Ir4 Ti1 Zn2 Zr1 (P4/mmm)
functional: DFT (r2SCAN)
atomic volume: 14.8 Å³ per atom

ScGa2Al (P4/mmm), (221) surface
functional: DFT (r2SCAN)
electron work function: 4.04 eV

cubic boron arsenide, temperature: 300
functional: r2SCAN+rVV10
κph ∥ c (300 K, BTE, r2SCAN): 1427.65 W m-1 K-1
measured: thermal conductivity = 1160 W/(m K) (zincblende, single crystal, 298 K, natural boron, highest of many spots, time-domain thermoreflectance)

H2 N4 O1 Zr6 (R-3m)
functional: DFT (r2SCAN)
heat of formation: -1.74 eV/atom

Ca1 N3 O3 Ta2 Y1 (R3), gap: G0W0, wavelength: 589, thickness: 500
functional: r2SCAN with independent particles and G0W0's gap, at 589 nm
refractive index at 589 nm (for photon energies below the direct gap): 2.66
birefringence at 589 nm (if below the direct band gap): 0.293

β-As2Te3 (R-3m), temperature: 600, bands: hse06, carriers: electrons, doping: 19
functional: strained cells' stresses (r2SCAN+rVV10)
AMSET input longitudinal modulus: 64 GPa

Cu1 Mo2 N4 Na1 (R-3m)
functional: r2SCAN+rVV10
ρ: 6.33 g/cm3
formation energy with respect to competing phases: 80 meV per atom
E_coh per atom: 4.95 eV/atom
total density of states (TDOS) at EF: 0.54 per eV per atom

BeB2O4 (P21/c)
functional: DFT (r2SCAN)
bulk modulus K: 203 GPa

TaSbO4 (P21/c)
functional: hybrid DFT (HSE06)
heat of formation: -2.23 eV/atom

Al1 Ge4 In3 Li4 (P-43m)
functional: r2SCAN+rVV10
ρ: 4.81 g/cm3
formation energy with respect to competing phases: 3 meV per atom
E_coh per atom: 3.19 eV/atom

H4 Mg2 Ru1 (Cmcm)
functional: DFT (r2SCAN)
heat of formation: -0.40 eV/atom

Hf1 Mn1 (Pm-3m), double counting: fixed, bands: r2scan, kelvin: 600, wavelength: 5000
functional: r2SCAN+DMFT at 600 K with a fixed double counting, paramagnetic, from the conductivity under 0.5 eV
plasma energy ħω_p from σ1(ω) below 0.5 eV in dynamical mean-field theory: 4.76 eV

Nb3C2H (Immm)
functional: DFT (r2SCAN)
magnetic moment per atom: 0.00 μB per atom

B2 Hf2 N2 Sc1 (P63/mmc), spin-orbit: if heavy
functional: the Boltzmann equation for a metal (r2SCAN, scaled by Ziman's formula, with PBEsol's spin-orbit correction)
phonon contribution to the resistivity at 77 K from Ziman's formula with the r2SCAN functional and any spin-orbit coupling (SOC) correction: 2.56 μΩ cm

As3 Mg1 Te1 Y3 (I-43m)
functional: hybrid DFT (HSE06)
remark: without spin-orbit coupling
computed VBM–CBM gap: 0.19 eV

Al4 Au3 Li1 Mg4 O12 (C2/m)
functional: r2SCAN+rVV10
magnetic moment per atom: 0.00 μB per atom

molybdenum trifluoride (R32), temperature: 300
functional: Boltzmann equation in the hybrid HSE06
remark: without scattering by spins
HSE06-BTE ⟨κl⟩ at 300 K: 3.96 W m-1 K-1
lattice thermal conductivity along the least conductive direction at 300 K (BTE, HSE06): 3.36 W m-1 K-1
lattice thermal conductivity anisotropy ratio κ_max/κ_min at 300 K (BTE, HSE06): 1.54

Ga2 Pd1(111) surface (Fm-3m)
functional: DFT (r2SCAN)
E_surf: 0.96 J/m²

Ca3 Ce3 La7 N13 (Cm)
functional: DFT (r2SCAN)
magnetic moment per atom: 0.00 μB per atom

Bi1 O6 Sr1 Ti2 (Fm-3m)
functional: DFT (r2SCAN)
lowest principal plasma energy: 3.76 eV
ωp,mid/ωp,max (principal values): 1
α_sol (flat surface): 63 %
daylight transmittance at a film thickness of 10 nm: 90 %
negative of the ratio of the real to the imaginary part of the permittivity at 633 nm: 0.00
spectral reflectance at 633 nm: 9 %

Li2 O2 V1 (P-3m1)
functional: DFT (r2SCAN)
shear modulus: 85 GPa
E-modulus: 207 GPa

Cs1 Ga4 Na3 Sb16 (Pm)
functional: r2SCAN+rVV10
ρ: 5.32 g/cm3
formation energy with respect to competing phases: 12 meV per atom
E_coh per atom: 2.78 eV/atom

indium monosulfide (C2/m), carriers: holes, level: amset-hse06, length: 16, thickness: 5, oxide: 1, gates: 2, supply: 0.7, off: -8
functional: DEVSIM, from AMSET on HSE06's bands
Ion (p-type FET): 678 μA/μm

CdZn4O5 (I-4)
functional: an optimally tuned hybrid (PBE-based, with a spin-orbit correction)
computed difference between the minimum direct gap and the fundamental gap with the optimally tuned hybrid functional: 0.00 eV

Ba4 Bi2 S1(101) surface (Pbam)
functional: r2SCAN+rVV10
E_surf: 0.50 J/m²

In2 Ir1 Pd1 (Fm-3m)
functional: r2SCAN+rVV10, with independent particles
extinction coefficient k of the film at 193 nm: 2.11
refractive index n of the film at 193 nm: 2.30
thickness giving an optical density (OD) of 3 at a wavelength of 193 nm: 49 nm

CsSnBi (P-4m2)
functional: DFT (r2SCAN)
a-axis lattice thermal conductivity at 300 K (r2SCAN, phonon BTE): 0.22 W m-1 K-1
κL along b at 300 K (r2SCAN, phonon BTE): 0.22 W m-1 K-1
κph ∥ c (300 K, BTE, r2SCAN): 0.20 W m-1 K-1
thermal-conductivity-weighted median phonon mean free path at 300 K from r2SCAN BTE calculations: 14.4 nm
directionally averaged lattice thermal conductivity κl at 300 K for a monoisotopic composition (Peierls–Boltzmann equation, r2SCAN): 0.21 W m-1 K-1
four-phonon contribution to the total scattering rate of heat-carrying phonons at 300 K (BTE, r2SCAN): 11.6 %

NaLaMn2As2O (P4/nmm)
functional: DFT (r2SCAN)
largest site-resolved magnetic moment: 3.92 μB
saturation magnetisation μ_0M_s: 0.00 T
magnetic energy difference ΔE = E_other − EFM (lowest-energy other order): -473 meV per magnetic atom

Bi3 Ca1 O6 (R-3)
functional: DFT (r2SCAN)
bulk modulus K: 85 GPa

KLaSn2Te2O12 (P312)
functional: hybrid DFT (HSE06)
computed VBM–CBM gap: 4.70 eV

YZnSn (P63/mmc)
functional: DFT (PBEsol)
ρ: 6.79 g/cm3
formation energy with respect to competing phases: -42 meV per atom
total density of states (TDOS) at EF: 0.17 per eV per atom

Ag4 Li2 Te3(101) surface (P21/c)
functional: r2SCAN+D4
E_vac − E_VBM: 4.09 eV